HfPdCu, (110) film, about 7 Å thick, with Mn for the outermost Cu
functional: DFT-r2SCAN
net magnetic moment μ: 0.90 μ_B/atom

NiAu2(001) slab (#12), film thickness 13.4 Å
functional: DFT-r2SCAN
net magnetic moment μ: 0.21 μ_B/atom

Sc3CoCu2 (#123)
functional: MS-B86bl
net magnetic moment μ: 0.09 μ_B/atom

MgSnFeF6(100) slab (#5), film thickness 5.3 Å
functional: DFT-HSE06
net magnetic moment μ: 0.44 μ_B/atom

Co3PtNi2 (P3m1), (11-20) surface, 3.8 Å film
functional: DFT-HSE06
net magnetic moment μ: 1.44 μ_B/atom

FePd2O6 (#162)
functional: r2SCAN+rVV10
remark: doubtful
net magnetic moment μ: 0.44 μ_B/atom

Sr2FeTaO6(010) slab (#14), film thickness 5.6 Å
functional: DFT-HSE06
remark: not the ground state
net magnetic moment μ: 0.50 μ_B/atom

BaMoF6(11-20) slab (#166), film thickness 3.7 Å
functional: BEEF-vdW
net magnetic moment μ: 0.25 μ_B/atom

NbIr, film with its surfaces parallel to the (101) planes, thickness ≈ 9 Å, V substituted for the outermost Nb
functional: HISS
net magnetic moment μ: 0.46 μ_B/atom

Co2Ni2PdPt5Cu6 (#1)
functional: DFT (LDA)
net magnetic moment μ: 0.30 μ_B/atom

Co2Cu5(100) slab (#71), film thickness 6.1 Å
functional: r2SCAN+rVV10
net magnetic moment μ: 0.56 μ_B/atom

Np2Ni2In (#127)
functional: DFT-r2SCAN
remark: not the ground state
net magnetic moment μ: 1.48 μ_B/atom